Calculated properties

Within r²SCAN+rVV10, the band of the antisymmetric C-H stretch of CH3 bonded to Ga (2 modes per cell) at the reacting site after the step GaMe3 → GaMe2* + Me* on bare Mo(110) surface (computational cell 1.1 nm² in area) (remark: such values missed their lab check in r2SCAN+rVV10; the product may have lower forms) is found to have a harmonic wavenumber of the band's lowest mode of 3101 cm-1 and a harmonic wavenumber of the band's highest mode of 3130 cm-1. Within r²SCAN+rVV10, SiH2(NHtBu)2 adsorbed on Si(110), with one H on each top Si atom (coverage 0.60 per nm², intact) is found to have a deformation energy of the surface of 0.01 eV, a deformation energy of the adsorbate of 0.01 eV, an interaction energy of the deformed adsorbate and surface of -0.51 eV and a nonlocal dispersion term of the adsorption energy of -0.39 eV. the transition state for gas-phase ligand exchange between TaH(CH3O)4 and SiH4 to give TaH2(CH3O)3 and SiH3OCH3 (along the singlet reaction coordinate) was studied in ωB97X-D3(BJ), where its Si-O distance (forming bond) equals 2.11 Å and its Si-O Mayer bond order (forming bond) equals 0.35. Within B3LYP-D4/C-PCM, the second transition state in the aqueous cleavage of the Ge-Ge bond of GeH2-Ge on an edge of a ten-atom cage cut from germanium and capped with H, as on a (100) face (a cluster model of germanium) by OH⁻ (3 further explicit waters, etchant at 1 mol/L, direct path with no adduct; at this point: H transfer) is found to have a Ge-Ge distance (bond to the leaving group) of 4.239 Å and a magnitude of the imaginary frequency of 1143 cm-1. Within r²SCAN+rVV10, a surface Ta atom (bonded to H and 10 Ta; level with the adsorbate-free surface's top heavy atom) beside the adsorbed product of the step Hf(NMe2)4 → Hf(NMe2)3* + NMe2* on pristine Ta(110) (surface coverage 0.81 nm⁻²) (remark: the product may have lower forms) is found to have a bond length Ta-H of 2.29 Å, a shortest bond length Ta-Ta of 2.77 Å and a longest bond length Ta-Ta of 3.42 Å. Within r²SCAN+rVV10, wurtzite AlN doped with Si (6.25% of cation sites), charge-compensated by cation vacancies (2.08% of cation sites) (-1% biaxially strained (0001) film, disorder represented by a single Al44Si3N48 SQS, concerted polarization flip through the flat-layered hexagonal structure) (remark: this method missed its lab check; real films switch at far lower fields) is found to have an intrinsic coercive field from the path's steepest slope (forward) of 41.0 MV/cm and an intrinsic coercive field from the path's steepest slope (backward) of 41.1 MV/cm. The band of the Hf-O stretch of OH bonded to Hf (mixed with the motion of the slab's own bonds; 3 modes per cell) at the reacting site before the step O-H* + O-Hf(OH)3* → (O)2Hf(OH)2* + H2O (earlier: HfCl4 binds at O-H and loses Cl as HCl, then H2O replaces the grafted group's Cl with OH, releasing HCl (three times)) on hydroxylated alpha-Al2O3 (0001) carrying 15.3 × 10¹⁴ bridging OH/cm² (computational cell 1.4 nm² in area) was studied in GGA-PBEsol (remark: not checked against measurements; less sure, as it couples to atoms that were held), where its infrared intensity (per cell, field normal to the surface) equals 23 km/mol. Within r²SCAN+rVV10, the reaction Hf-O + H2 → Hf-H + H-O of one molecule with one Hf-O bond in non-crystalline Hf2Si2O5N2 (at one 2.11 Å bond picked for a low product, with the attacked Hf bonded to 4 O and 2 N, and the leaving O to 3 Hf at angles of 91° and 122° to the bond) (remark: this method missed its lab check on reaction energies; a learned potential made the glass; other bonds change too; the search is unsure in glasses with a metal) is found to have a reaction energy (from the free gas and the empty glass, negative if favourable) of -0.28 eV. Within r²SCAN, a •N≡Si2Ga dangling bond with an added H, near the interface of Si3N4 on polar-face Al0.25Ga0.75N (interface 1, a-Si3N4 on the metal face of Al0.25Ga0.75N(0001), 1.4 Å into the Si3N4) (remark: one site in one model; a lower structure may be missing; the defect moves or rebonds away from this site; not checked against measurements) is found to have a binding energy (positive if bound) relative to interstitial H 5.7 Å into the amorphous Si3N4 (Fermi level at the CBM of Al0.25Ga0.75N) of -0.86 eV. The band of the Si-O stretch of OH bonded to Hf and Si (one mode per cell) at the reacting site after the step O-HfBr3* + H2O → O-HfBr2(OH)* + HBr (earlier: HfBr4 binds at O-H and loses Br as HBr) on α-cristobalite SiO2(101) with a single-silanol density of 4.9 nm⁻² (computational cell 1.6 nm² in area) was studied in GGA-PBEsol (remark: such values missed their lab check in r2SCAN+rVV10; the product may have lower forms), where its harmonic wavenumber equals 862 cm-1. the Ti(C6H6)2* → Ti(C6H6)* + C6H6* step on Si-terminated C54 TiSi2(111) at an H pre-coverage of 13.2 nm⁻² (slab area 1.82 × 10⁻¹⁴ cm² per cell) was studied in optB88-vdW//rev-vdW-DF2 (remark: the same calculation in rev-vdW-DF2 missed its lab check on clean surfaces' barriers; the surface itself rearranges; the layer rearranges into a lower form than its reference; the layer has a lower arrangement that the search missed; counts from the reactant's rearranged layer; the search may have missed a lower arrangement of the layer; may include a further rebuilding of the surface; DFT didn't follow the whole path; the saddle is mainly another motion than the bond's breaking), where its activation barrier from the adsorbed reactant equals 0.59 eV. Al(CH2CHCH2)Cl2 adsorbed on the Al-terminated NiAl(100) surface was studied in optB88-vdW//rev-vdW-DF2 (remark: the same calculation in rev-vdW-DF2 missed its lab check on binding energies), where its harmonic free energy of adsorption at 10 Pa (200 °C) equals -1.82 eV, its harmonic free energy of adsorption at 10 Pa (300 °C) equals -1.50 eV and its harmonic free energy of adsorption at 10 Pa (400 °C) equals -1.19 eV. Within LAK on r²SCAN geometries, a Zn atom (bonded to 4 O; 3.75 Å from the defect) at an O vacancy (charge +2; the missing O was bonded to 4 In; nearest metals In at 2.2 Å, In at 2.3 Å, In at 2.4 Å, In at 2.8 Å and Zn at 3.2 Å) in amorphous indium-zinc oxide (1:1 In:Zn) (remark: such values missed their lab check; a learned potential made the glass) is found to have a quadrupole coupling C_Q of ⁶⁷Zn of 18.5 MHz. An ordered monolayer of the phosphonic acid C8H19O3P (R-PO(OH)2 → RPO3H* + ½ H2, R = octyl) on pristine Al(111) (molecules packed at 3.63 per nm², 1 to a cell) was studied in r²SCAN+rVV10 on rev-vdW-DF2 geometries (remark: not checked against measurements; a thicker slab binds a little more weakly), where its reaction energy per molecule (from the uncoated surface and the gas, negative if favourable) equals -3.10 eV. the gas-phase ligand exchange RuH2Cl2 + SiH4 → RuH3Cl + SiH3Cl was studied in PBE0-D3(BJ)//ωB97X-D3(BJ) (remark: not checked against measurements; DFT didn't confirm the whole path), where its transition-state enthalpy at 298 K (relative to the separated reactants, singlet path, step 2 of 2) equals 15.0 kJ/mol. Within PBEsol ΔSCF on r²SCAN+rVV10 geometries, a Cl atom (in Cl3Si; bonded to Si; one of 3 alike) of the adsorbed product of the step O-H* + SiCl4 → O-SiCl3* + HCl on OH-terminated anatase TiO2(001) (4.7 terminal OH nm⁻²) (surface coverage 0.78 nm⁻²) (remark: its lab check passed, but had no case like this; the real surface's full reconstruction is left out; the product may have lower forms) is found to have a core-level Cl 2p3/2 binding energy (from the vacuum level of the adsorbate-free surface, calibrated to one measured line) of 205.54 eV. monoclinic (P21/c) HfO2 with Sc on 12.5% of the cation sites and compensating vacancies on 3.12% of the O sites (clamped to the polar phase's (001) plane at -2% biaxial strain, in its own lowest orientation, one quasi-random Hf28Sc4O62 cell) was studied in GGA-PBEsol (remark: not checked against measurements), where its energy relative to the polar Pca21 film equals -40.0 meV per formula unit. the gas-phase reaction MoH2Cp2 + SiCl(OSiH3)3 → MoH2CpCl + Si(OSiH3)3(cyclo[CHCHCHCHCH]) (second reactant: a molecular model of a chloride; surface modeled: silica) was studied in transition-state theory with Eckart tunneling on r²SCAN-D4//ωB97X-D3(BJ) (remark: not checked against measurements), where its log10 of the rate constant in cm³ molecule⁻¹ s⁻¹ (100 °C, high-pressure limit) equals -43.3, its log10 of the rate constant in cm³ molecule⁻¹ s⁻¹ (200 °C, high-pressure limit) equals -37.8, its log10 of the rate constant in cm³ molecule⁻¹ s⁻¹ (300 °C, high-pressure limit) equals -34.2 and its log10 of the rate constant in cm³ molecule⁻¹ s⁻¹ (400 °C, high-pressure limit) equals -31.6. A surface Al atom (bonded to F and 3 N; 1.7 Å below the adsorbate-free surface's top heavy atom) beside intact adsorbed NH3 on AlN(0001), with three F for every four top Al atoms (coverage 1.00 per nm²) was studied in r²SCAN ΔSCF on r²SCAN+rVV10 geometries (remark: its lab check passed, but had no case like this; the slab has an unscreened polarization field; a bond of the surface opens), where its final-state (screening) part of the Al 2p3/2 shift (relative to the substrate's own line) equals 0.41 eV. The point defect V(Zn) in zinc blende ZnSe (F-43m, No. 216) (spin magnetic moments of 0 and 1 μB in charge states 0 and -1, respectively, metastable in charge state -1) was studied in DD-r²SCAN (remark: one vibration describes it poorly; from an extrapolated curve; such values missed their lab check), where its Huang Rhys factor (charge 0, from the geometry of charge -1) equals 33. Within PBEsol on HSE06 geometries, a nearest-neighbor Li(Ga)–S(N) pair in wurtzite GaN (charge 0, spin 1/2, about Cs symmetry, nucleus: Ga with 4 N at 1.93 to 1.94 Å, 1.94 Å from the atom with the most spin, mean of 2 alike) is found to have a quadrupole coupling eQVzz/h of ⁶⁹Ga of 8.94 MHz and a net spin on the atom (in its Voronoi cell) of -0.002 electrons. Within HSE06 on r²SCAN+rVV10 geometries, Ba-doped polar orthorhombic Hf0.5Zr0.5O2 (Pca2₁) with Ba on 6.25% of cation sites and charge-compensating vacancies on 3.12% of O sites (epitaxial constraint: polar phase (111), biaxial strain +2%, orientation of lowest energy for this phase, 1 SQS, Hf15Zr15Ba2O62) (remark: not checked against measurements; the polar phase is strongly distorted; the best-oriented polar phase is strongly distorted) is found to have a highest filled level relative to the polar Pca21 film's (aligned at the anions) of 0.00 eV and a lowest empty level relative to the polar Pca21 film's (aligned at the anions) of 0.00 eV. Within r²SCAN+rVV10, an antiparallel bilayer of WGe2N4 midway between AbBcBbA BaAcAaB and AbBcBbA CbBaBbC stacking (site letters run upward through the stack, cations lowercase and anions uppercase) (remark: not checked against measurements) is found to have an energy relative to AbBcBbA BaAcAaB stacking of 42.48 meV per unit cell and an interlayer spacing between the facing atomic planes of 2.945 Å. O on N's site next to a vacancy of N in BN (F-43m) (charge +1, spin 1/2, about Cs symmetry, nucleus: B with 4 N at 1.55 to 1.57 Å, 2.61 Å from the atom with the most spin, mean of 2 alike) was studied in HSE (remark: this charge is never the stable one; in a test radical the isotropic part was over 25% off the all-electron value), where its principal ¹¹B hyperfine value (smallest in size) equals 4.75 MHz, its principal ¹¹B hyperfine value (middle in size) equals 5.10 MHz, its principal ¹¹B hyperfine value (largest in size) equals 6.93 MHz and its core-polarization part of the isotropic ¹¹B hyperfine coupling equals -0.07 MHz. Within rev-vdW-DF2, a bilayer of H-WSeTe (Se-W-Te from the bottom) in AbA BcB stacking (site letters run upward through the stack, cations lowercase and anions uppercase) (remark: not checked against measurements) is found to have a valence band maximum relative to the vacuum above of -4.317 eV and a conduction band minimum relative to the vacuum above of -3.398 eV. Within harmonic transition-state theory on rev-vdW-DF2, SiH4* scission to SiH3* + H* on Si-terminated RhSi (011) (MnP structure type, axis convention b < a < c) precovered by 8.8 Cl nm⁻² (slab area 1.58 × 10⁻¹⁴ cm² per cell) (remark: this method missed its lab check on clean surfaces' barriers; any barrier to entering the layer is left out; the saddle is mainly another motion than the bond's breaking) is found to have a log10 of the reaction probability per collision from the gas (300 °C, if the layer doesn't block it) of -4.7. The reaction O-H* + Ti(OiPr)4 → O-Ti(OiPr)3* + iPrOH (first ligand exchange) on monoclinic ZrO2(-111) surface, hydroxylated to 2.3 terminal OH nm⁻² and 2.3 bridging OH nm⁻², with 2.3 H2O nm⁻² (slab model with a 1.33 nm² lateral cell) was studied in r²SCAN+rVV10, where its length of the new Ti-O bond in the product equals 1.78 Å. A Ga atom (bonded to 4 O at 1.82 to 1.91 Å) (the higher in coupling of 2 such) in amorphous In-Ga oxide (In:Ga = 1:2) (defect-free, quenched sample 3) was studied in r²SCAN with semicore states (remark: such values missed their lab check; a learned potential made the glass; the sign means little, as η is near 1), where its quadrupole coupling C_Q of ⁷¹Ga equals 19.3 MHz. A nearest-neighbor Sc(Hf)–Cu(i) pair in monoclinic HfO2 (M_tot = 1 μ_B at q = -1, M_tot = 0 μ_B at q = -2) was studied in HSE (remark: one charge is never the lowest (negative U)), where its transition level above valence band (-1/-2) equals 4.90 eV and its transition level below conduction band (-1/-2) equals 0.82 eV. Within RPBE//r²SCAN+rVV10, a neutral Y atom on Ga's site in Ga-adatom-stabilized clean GaN(0001)-(2×2) surface (slab model with a 1.05 nm² lateral cell) (remark: r2SCAN+rVV10 missed its lab check; includes a rearrangement of the surface; the dopant has lost some of that site's bonds) is found to have a segregation energy from the fifth atomic layer to an adatom's place (negative if favourable) of 1.48 eV. A Ga atom (with a share of the trapped electrons; neighbours O at 1.86, 1.94, 1.98 and 2.26 Å; nearest metal Ga at 2.53 Å; 1.81 Å from the defect) at an O vacancy with one H 3.0 Å away (charge -1; as H on metal; the missing O was bonded to 3 Ga; the metals nearest to the vacant site are Ga at 1.5 Å, Ga at 1.8 Å, Ga at 2.3 Å, Ga at 3.2 Å and Ga at 3.5 Å) in amorphous Ga2O3 (a-Ga2O3) was studied in r²SCAN (remark: not checked against measurements; a learned potential made the glass; metals trap two of the electrons; without the cell's charged background, about 0.2 eV higher per unit of positive charge; with the core hole its sign may differ), where its initial-state Ga 1s binding-energy shift (relative to its element's mean in the defect-free film) equals 0.16 eV and its initial-state Ga 1s binding-energy shift (relative to the same atom without the defect) equals -0.10 eV. Within PBE0-D3(BJ) on r²SCAN+rVV10 geometries, the reaction Si-O + H2 → Si-H + H-O of one molecule with one Si-O bond in non-crystalline MgSiO3 (local geometry of one site picked for a low-energy final state: 1.62 Å bond from the attacked Si (4 O ligands) to the leaving O (bound to 1 Si and 2 Mg, angles to the bond 91° and 170°)) (remark: a learned potential made the glass) is found to have a calculated gap of the cell at Γ (before the molecule comes) of 6.18 eV, a calculated gap of the cell at Γ (with the molecule beside it, before it reacts) of 6.00 eV, a calculated gap of the cell at Γ (at the transition state) of 5.61 eV and a calculated gap of the cell at Γ (in the product) of 6.47 eV.